Simulation summary

Task: estimate the HSE result for Ni6In2N in Fm-3m (remark: doubtful: the average over energy may be far from the value at the Fermi level itself, and can even change the other way).
Answer: density of states within about 0.4 eV of the Fermi energy 0.326 states/eV per atom

Task: estimate the SCAN result for Ni replacing Fe (NiFe) in Al5FeSc in P4/mmm (site fraction 1/4).
Answer: density of states within about 0.4 eV of the Fermi energy 0.371 states/eV per atom

Task: estimate the HSE result for Ag replacing Pd (AgPd) in Zn2PdMg5 in Fmmm (site fraction 1/4) (remark: doubtful).
Answer: density of states within about 0.4 eV of the Fermi energy 0.270 states/eV per atom

Q: What does r²SCAN+SOC give for AgPt3 in P-6m2?
A: The density of states within about 0.4 eV of the Fermi energy is 0.966 states/eV per atom.

Q: What does SG4 give for Bi replacing Ti (BiTi) in MoTiSi3C5 in P3m1 (site fraction 1/4)?
A: The density of states within about 0.4 eV of the Fermi energy is 0.303 states/eV per atom.

Q: What does LDA give for Sn2TaBa3O9 in P2/m (remark: doubtful: the average over energy may be far from the value at the Fermi level itself, and can even change the other way)?
A: The density of states within about 0.4 eV of the Fermi energy is 0.077 states/eV per atom.

Q: What does SG4 give for AgPtNb6 in Pm-3?
A: The density of states within about 0.4 eV of the Fermi energy is 1.050 states/eV per atom.

Q: What does GGA-PBEsol give for a neutral Ag antisite on the Zr site (AgZr) (13-fold site) in Zn2AgZr3 in P4/mmm (24-atom supercell)?
A: The density of states within about 0.4 eV of the Fermi energy is 0.775 states/eV per atom.

Q: What does rev-vdW-DF2 give for a neutral La vacancy (VLa) in CuIr3La2P4 in P-4m2 (30-atom supercell)?
A: The density of states within about 0.4 eV of the Fermi energy is 0.474 states/eV per atom.

Task: estimate the r²SCAN result for a neutral Fe-on-Pt antisite (next to 2 Fe and 10 Ni) in FePt3Ni8 in P2/m (24-atom cell).
Answer: density of states within about 0.4 eV of the Fermi energy 0.937 states/eV per atom, spin polarization near the Fermi level -65.93 %, net spin magnetisation per cell 24.01 μB and maximum spin magnetic moment on a single atom 3.269 μB

Q: What does GGA-PBEsol give for Ga substituting for Ge in HfCoGe in P4/nmm (1 in 8)?
A: The density of states within about 0.4 eV of the Fermi energy is 0.710 states/eV per atom.

Q: What does r²SCAN+rVV10 give for a neutral Zn vacancy (VZn) in ZnCo4Sc in F-43m (24-atom supercell)?
A: The density of states within about 0.4 eV of the Fermi energy is 0.857 states/eV per atom, the spin polarization near the Fermi level is -57.40 %, the net spin magnetisation per cell is 23.42 μB and the maximum spin magnetic moment on a single atom is 1.812 μB.

Task: estimate the r²SCAN result for InPd3As in P1.
Answer: density of states within about 0.4 eV of the Fermi energy 0.365 states/eV per atom

Q: What does GGA-PBEsol give for Mo replacing Ni (MoNi) in L12 Ni3Mn in Pm-3m (16.7% Mo-doped) (remark: doubtful: the average over energy may be far from the value at the Fermi level itself, and can even change the other way)?
A: The density of states within about 0.4 eV of the Fermi energy is 0.964 states/eV per atom and the spin polarization near the Fermi level is -6.28 %.

Q: What does BEEF-vdW give for In substituting for Sn in BaAu2Sn in P63/mmc (1 in 8)?
A: The density of states within about 0.4 eV of the Fermi energy is 0.502 states/eV per atom.

Task: estimate the M06-SX result for neutral interstitial Ba (Ba_i) in ordered Ba0.5Sr0.5Mg2 in F-43m (24-atom supercell).
Answer: density of states within about 0.4 eV of the Fermi energy 0.537 states/eV per atom

Q: What does HSE give for Ir4YMg in F-43m?
A: The density of states within about 0.4 eV of the Fermi energy is 0.613 states/eV per atom.

Task: estimate the vdW-DF3-opt1 result for Nb on a lattice site (NbSn) in α-Sn (12.5% Nb-doped).
Answer: density of states within about 0.4 eV of the Fermi energy 0.592 states/eV per atom

Q: What does r²SCAN give for Pt replacing In (PtIn) (4-fold site) in In3S4 in I41/amd (site fraction 1/12)?
A: The density of states within about 0.4 eV of the Fermi energy is 0.164 states/eV per atom.

Task: estimate the r²SCAN+rVV10 result for ordered V3W0.5Mo0.5 in Amm2.
Answer: density of states within about 0.4 eV of the Fermi energy 1.233 states/eV per atom

Task: estimate the optPBE-vdW result for a neutral Ni vacancy (site 3 of 3) in Fe2Pt3Ni3 in Pmmm (32-atom cell).
Answer: density of states within about 0.4 eV of the Fermi energy 0.998 states/eV per atom, spin polarization near the Fermi level -49.00 %, net spin magnetisation per cell 36.61 μB and maximum spin magnetic moment on a single atom 3.069 μB

Task: estimate the r²SCAN-L result for SnGeSi7C3 in Cm.
Answer: density of states within about 0.4 eV of the Fermi energy 0.167 states/eV per atom

Q: What does GGA-PBEsol give for a neutral Sn vacancy (VSn) (4-fold site) in Sn3ZnRh4Sr2 in P-4m2 (30-atom supercell)?
A: The density of states within about 0.4 eV of the Fermi energy is 0.521 states/eV per atom.

Task: estimate the r²SCAN+SOC result for a neutral C vacancy (Vac_C) (site 5 of 5) in VWNb3C5 in R3m (40-atom supercell).
Answer: density of states within about 0.4 eV of the Fermi energy 0.430 states/eV per atom